Simulation summary

Crystal & Space group & Method & Remark & Threshold energy for direct absorption of 1 per micrometer [eV] & Calculated excess of the optical onset over the energy gap [eV] & Threshold energy for direct absorption of 10 per micrometer [eV] & Linear absorption coefficient (direct transitions, 589 nm) [per μm] & Theoretical maximum power conversion efficiency of a 0.5 μm thick solar cell from direct absorption [%] \\
\hline
orthorhombic C₈H₁₂MnN₂O₄S & Pmc2₁, No. 26 & r2SCAN+rVV10 shifted to the HSE06 gap & - & 5.14 & 0.49 & 6.26 & 0.00 & 0.0 \\
orthorhombic strontium tellurate (SrTeO₄) & Pbcn, No. 60 & r2SCAN shifted to the HSE06 gap & - & 4.91 & 0.59 & 5.40 & 0.00 & 0.0 \\
monoclinic Tl₃MoF₇ & Cm, No. 8 & r2SCAN+U shifted to the HSE06 gap & - & 3.46 & 0.52 & 4.83 & 0.00 & 1.5 \\
tetragonal C₃H₂O₄ & P4₁2₁2, No. 92 & r2SCAN+rVV10 shifted to the HSE06 gap & - & 5.44 & 0.01 & 6.14 & 0.00 & 0.0 \\
SrZnOSe & Pnma & r2SCAN shifted to the HSE06 gap & - & 3.26 & 0.07 & 4.28 & 0.00 & 2.4 \\
PbGa2O4 & Ama2 & r2SCAN shifted to the HSE06 gap & - & 4.80 & 0.02 & 5.00 & 0.00 & 0.0 \\
trigonal europium trifluoride (EuF₃) & P3̄m1, No. 164 & r2SCAN shifted to the HSE06 gap & - & 5.16 & 0.22 & 5.20 & 0.00 & 0.0 \\
Se2O3F2 & P-1 & r2SCAN+rVV10 shifted to the HSE06 gap & - & 5.30 & 0.16 & 5.32 & 0.00 & 0.0 \\
triclinic C₇H₁₁NO₈Sr & P1̄, No. 2 & r2SCAN+rVV10 shifted to the HSE06 gap & - & 4.90 & 0.05 & 4.99 & 0.00 & 0.0 \\
Rb2Zn2OS2 & C2/m & r2SCAN shifted to the HSE06 gap & - & 3.66 & 0.08 & 4.52 & 0.00 & 0.7 \\
monoclinic C₁₄H₁₂F₂N₄O₄ & Cc, No. 9 & r2SCAN+rVV10 shifted to the HSE06 gap & - & 4.47 & 0.00 & 4.65 & 0.00 & 0.0 \\
RaCo(SO4)2 & P-1 & r2SCAN+U shifted to the HSE06 gap & - & 5.53 & 0.57 & 7.18 & 0.00 & 0.0 \\
hexagonal La(SH)₃ & P6₃/m, No. 176 & r2SCAN shifted to the HSE06 gap & - & 3.99 & 0.60 & 4.32 & 0.00 & 0.1 \\
monoclinic Na₃Cu(CO₃)(PO₄) & P2₁/m, No. 11 & r2SCAN shifted to the HSE06 gap & - & 4.15 & 0.07 & 4.58 & 0.00 & 0.0 \\
BiZnO2Cl & P21/m & r2SCAN+rVV10 shifted to the HSE06 gap & - & 5.09 & 0.48 & 5.24 & 0.00 & 0.0 \\
pseudobrookite Ga₂TiO₅ & - & r2SCAN shifted to the HSE06 gap & - & 5.03 & 0.39 & 5.14 & 0.00 & 0.0 \\
hexagonal CsPuO₂(CO₃) & P6₃/mmc, No. 194 & r2SCAN shifted to the HSE06 gap & - & 5.58 & 1.05 & 7.07 & 0.00 & 0.0 \\
monoclinic RbLi₂IBr₂ & P2₁/m, No. 11 & r2SCAN+rVV10 shifted to the HSE06 gap & - & 5.48 & 0.12 & 6.26 & 0.00 & 0.0 \\
Nb2O5 & P212121 & r2SCAN shifted to the HSE06 gap & - & 4.63 & 0.05 & 5.07 & 0.00 & 0.0 \\
monoclinic Rb₅NpO₆ & C2/m, No. 12 & r2SCAN shifted to the HSE06 gap & - & 4.29 & 1.01 & 4.41 & 0.00 & 0.2 \\
rhombohedral ordered Cs₀.₅K₀.₅Cl & R3̄m, No. 166 & r2SCAN+rVV10 shifted to the HSE06 gap & - & 6.37 & 0.04 & 6.91 & 0.00 & 0.0 \\
monoclinic BaCeCl₆ & C2/m, No. 12 & r2SCAN+rVV10 shifted to the HSE06 gap & - & 3.16 & 0.18 & 3.42 & 0.00 & 2.9 \\
Fr2PtO2 & I4/mmm & r2SCAN+rVV10 shifted to the HSE06 gap & - & 2.94 & 0.02 & 2.98 & 0.00 & 2.0 \\
SrSi(BO3)2 & R-3 & r2SCAN shifted to the HSE06 gap & - & 7.88 & 0.37 & 8.17 & 0.00 & 0.0 \\
triclinic C₁₀H₅ClO₃ & P1̄, No. 2 & r2SCAN+rVV10 shifted to the HSE06 gap & - & 4.47 & 0.61 & 4.71 & 0.00 & 0.0 \\
monoclinic protactinium(V) bromide (PaBr₅) & P2₁/c, No. 14 & r2SCAN+rVV10 shifted to the HSE06 gap & - & 3.17 & 0.10 & 3.33 & 0.00 & 3.0 \\
Cs2USCl5 & I4mm & r2SCAN+U shifted to the HSE06 gap & - & 3.18 & 0.13 & 3.75 & 0.00 & 2.8 \\
triclinic C₁₆H₁₂N₂NiO₅ & P1̄, No. 2 & r2SCAN+rVV10 shifted to the HSE06 gap & - & 4.01 & 0.45 & 4.48 & 0.00 & 0.3 \\
monoclinic TCP (Ca₃(PO₄)₂) & P2₁/c, No. 14 & r2SCAN shifted to the HSE06 gap & - & 7.40 & 1.03 & 8.08 & 0.00 & 0.0 \\
monoclinic Nd₂GeO₅ & P2₁/c, No. 14 & r2SCAN shifted to the HSE06 gap & 4f levels left out & 5.76 & 0.07 & 6.46 & 0.00 & 0.0 \\
tetragonal CuMgO₂ & I4₁/amd, No. 141 & r2SCAN shifted to the HSE06 gap & - & 3.93 & 0.27 & 3.96 & 0.00 & 0.1 \\
orthorhombic Rb₂AgNbS₄ & Fddd, No. 70 & r2SCAN+rVV10 shifted to the HSE06 gap & - & 3.20 & 0.07 & 3.55 & 0.00 & 2.8 \\